DFT results

subsurface interstitial N under the Si-terminated hexagonal MoSi2(10-11) surface, the most weakly bound atom of an adsorbed layer of 5.6 N atoms/nm² (4 per cell), with the others left on the surface, most stable site up to 2.15 Å deep; BEEF-vdW on rescaled rev-vdW-DF2 geometries (remark: the same calculation in rev-vdW-DF2 missed its lab check on pure metals; the layer reconstructs the surface, and other reconstructions may be lower; metastable, as a structure with another adatom moved lies lower; reference state: metastable, as a structure with another adatom moved lies lower); energy relative to the adsorbed state N* 0.71 eV
interstitial nitrogen under the surface of ferromagnetic cobalt(0001), the most weakly bound atom of an adsorbed layer of 4.2 N atoms/nm² (2 per cell), with the others left on the surface, most stable site 2.15 to 4.3 Å deep; RPBE on rescaled rev-vdW-DF2 geometries (remark: the same calculation in rev-vdW-DF2 missed its lab check on pure metals); energy relative to the adsorbed state N* 0.99 eV
subsurface interstitial N under the Si-terminated MnP-type RhSi(011) surface, axes b < a < c, the most weakly bound atom of an adsorbed layer of 10.1 N atoms/nm² (8 per cell), with the others left on the surface, most stable site up to 2.15 Å deep; r2SCAN+rVV10 on rescaled rev-vdW-DF2 geometries (remark: the same calculation in rev-vdW-DF2 missed its lab check on pure metals; a whole plane shifted sideways, so it may depend on the slab's size; in this small cell a structure with slid planes lies lower; reference state: metastable, as a structure with a displaced host atom lies over 1 eV lower); energy relative to the adsorbed state N* 0.04 eV
subsurface N_i in Mo(100), the most weakly bound atom of an adsorbed layer of 5.0 N atoms/nm² (4 per cell), with the others left on the surface, most stable site up to 2.15 Å deep; RPBE on rescaled rev-vdW-DF2 geometries (remark: the same calculation in rev-vdW-DF2 missed its lab check on pure metals); energy relative to the adsorbed state N* 2.29 eV